Li5Cr3(PO4)4 (P1) was studied in r2SCAN+U, where its average volume per atom equals 11 Å³/atom.

Th2H2TeS2 (R-3m) was studied in r2SCAN+rVV10, where its average volume per atom equals 22 Å³/atom.